DFT results

PBEsol on r²SCAN geometries predicts that Hf on Ru's site in amorphous Ru37Ta37N26 (mean over sites) (remark: not checked against measurements; a learned potential made the glass; some hops end in hardly any well; only 1 site gave a value; sites were chosen for an easy hop of the host's atom) has a barrier to hop into a neighbouring Ru vacancy of 0.33 eV.